{"compound": "InScLu2O", "space_group": "P4/mmm", "method": "r²SCAN", "ρ [g cm⁻³]": 9.143, "avg. NN distance rNN [Å]": 2.459, "lattice parameter a [Å]": 4.633, "c lattice constant [Å]": 4.449, "Lu-site bond length averaged over the 2 nearest neighbours [Å]": 2.316}
{"compound": "W2VNb", "space_group": "F-43m", "method": "HSE", "calculated VBM–CBM gap [eV]": 0.00}